According to DFT (r2SCAN), zinc-blende AlP (F-43m) (under uniaxial strain of +3.6% in the [111] direction, other dimensions fixed) (remark: without LO-TO splitting) has a highest Γ-point phonon frequency of 425 cm-1. Measurements on unstrained AlP (zincblende, F-43m) find a zone-centre TO phonon of 54.5 meV.